Simulation summary

formula, symmetry, system, theory, result, measured
Ba3BiAs4, #71, uniaxially strained by +0.75% along [001], rVV10, average DOS within approximately ±0.2 eV of the Fermi level 0.408 states/eV per atom; total energy per atom referenced to zero strain 0.258 meV per atom; σ_uniaxial (tensile > 0) 0.324 GPa, -
SiC, #156, +1% biaxial strain parallel to (11-20), GW (G0W0 from r²SCAN), calculated electronic band gap 2.69 eV, unstrained SiC (6H): band gap = 3.02 eV (below 5 K)
FeRh4AuGa2, #123, -, GGA-PBEsol, average DOS within approximately ±0.2 eV of the Fermi level 0.674 states/eV per atom; spin polarization near the Fermi level 0.30 %; largest atomic spin magnetic moment 3.064 μB; magnetocrystalline anisotropy per atom (positive favours an easy axis over an easy plane) 0.083 meV per atom; MAE density (easy axis if positive) 0.958 MJ/m³; orbital magnetic moment of the most magnetic element 0.064 μB, -
In3Ag2Co2Sb3, P3m1, at 4 GPa, HSE06, calculated electronic band gap 0.00 eV, -